{"compound": "ZnO", "space_group": "Pbca", "system": "neutral Zn vacancy, 32-atom cell, Zn-rich", "method": "rVV10", "remark": "doubtful: it includes the strain energy of another functional's geometry", "formation energy [eV]": 5.31}
{"compound": "Sc1 V2", "space_group": "I4/mmm", "method": "LDA", "remark": "doubtful: it includes the strain energy of another functional's geometry", "formation energy [eV per atom]": 0.15}
{"compound": "Fe1 O6 Ta2", "space_group": "C2/m", "method": "MACE-MPA-0 (machine-learned potential)", "shear modulus (Hill average) [GPa]": 51.66, "Young's modulus (Hill average) [GPa]": 132.9, "Poisson's ratio (Hill average)": 0.286, "longitudinal speed of sound in a polycrystal [km/s]": 4.843, "transverse speed of sound in a polycrystal [km/s]": 2.649, "elastic Debye temperature [K]": 375.2}
{"compound": "Ga1 Sc2 Zn1(110) slab", "space_group": "Fm-3m", "system": "4.7 Å slab", "method": "PBEsol", "work function [eV]": 3.68}
{"compound": "Al1 Cu2 Ga1 S2 Se2", "space_group": "C2", "system": "silver-for-copper substitution (site 2 of 2), 1-in-10 replacement", "method": "SCAN0", "calculated widest gap near the Fermi level [eV]": 3.047, "calculated gap between filled and empty levels [eV]": 3.047}
{"compound": "C5 Mo1 Ti3 V1", "space_group": "Cm", "method": "GFN1-xTB (tight binding)", "bulk modulus [GPa]": 258}
{"compound": "Fe1 Pt1 Ru1 V1", "space_group": "Pmmm", "system": "neutral vanadium antisite on the iron site, simulation box of 32 atoms", "method": "r2SCAN+rVV10", "remark": "doubtful", "density of states within about 0.4 eV of the Fermi level [states/eV per atom]": 0.694, "spin polarisation near the Fermi level [%]": -40.76, "net spin moment of the cell [μB]": 13.54, "largest spin moment on one atom [μB]": 3.159}
{"compound": "Ni3In", "space_group": "P63/mmc", "system": "Sb substituting for In, 1 in 6", "method": "vdW-DF-cx", "remark": "doubtful: it includes the strain energy of another functional's geometry", "substitution energy [eV]": -0.37}